According to r2SCAN, IrRh4Al5 (P4/m) has a DOS within ~0.2 eV of E_F of 0.242 states/eV per atom.
According to PBE, trigonal Co1 Ge1 Na2 O4 (P-3m1, trigonal) has a DOS within ~0.2 eV of E_F of 0.384 states/eV per atom.
According to PBE, TaHf5 (P-62m) has a DOS within ~0.2 eV of E_F of 1.158 states/eV per atom.
At the PW91 level, CoNi3Si2 (P-3m1) (remark: doubtful: the average over energy may be far from the value at the Fermi level itself, and can even change the other way) shows a DOS within ~0.2 eV of E_F of 0.563 states/eV per atom.